{"formula": "In-Ga-Zn oxide (amorphous, 2:1:3 metal atomic ratio)", "case": "Zn atom (bonded to 4 O; 3.64 Å from the defect) at an O vacancy (charge +2; the missing O was bonded to 2 In and 1 Zn; nearest metals Zn at 2.3 Å, In at 2.3 Å, In at 2.8 Å, In at 3.1 Å and In at 3.2 Å)", "xc": "HSE06 on r²SCAN geometries", "remark": "such values missed their lab check; a learned potential made the glass; the sign means little, as η is near 1", "zinc-67 quadrupolar coupling C_Q [MHz]": -12.5}
{"formula": "amorphous oxide of In and Zn in the atomic ratio 1:2", "case": "Zn atom (bonded to 3 O; to 4 O without the defect; 3.38 Å from the defect) at an O vacancy holding one H (charge -1; as H on metal; the missing O was bonded to 4 Zn; nearest metals Zn at 1.7 Å, Zn at 1.8 Å, Zn at 2.3 Å, Zn at 3.2 Å and Zn at 3.4 Å)", "xc": "LAK on r²SCAN geometries", "remark": "such values missed their lab check; a learned potential made the glass; it may ionize in a larger cell; metals trap two of the electrons, and in HSE06 such forms are almost never as stable as charge +1; includes a lasting rearrangement of the glass", "zinc-67 quadrupolar coupling C_Q [MHz]": 46.0}
{"formula": "amorphous oxide of In and Zn in the atomic ratio 1:5", "case": "Zn atom (bonded to 4 O; 2.33 Å from the defect) at an O vacancy (charge +2; the missing O was bonded to 4 Zn; nearest metals Zn at 2.2 Å, Zn at 2.2 Å, Zn at 2.3 Å, Zn at 2.6 Å and In at 2.9 Å)", "xc": "HSE06 on r²SCAN geometries", "remark": "such values missed their lab check; a learned potential made the glass", "zinc-67 quadrupolar coupling C_Q [MHz]": 24.5}
{"formula": "amorphous oxide of Ga and Zn in the atomic ratio 1:5", "case": "Zn atom (bonded to 4 O; 2.42 Å from the defect) at interstitial H (charge -1; as a hydroxyl; nearest metals Zn at 2.4 Å, Ga at 2.4 Å, Zn at 2.5 Å, Zn at 2.7 Å and Zn at 2.7 Å)", "xc": "LAK on r²SCAN geometries", "remark": "such values missed their lab check; a learned potential made the glass; metals trap two of the electrons, and in HSE06 such forms are almost never as stable as charge +1; includes a lasting rearrangement of the glass", "zinc-67 quadrupolar coupling C_Q [MHz]": 12.0}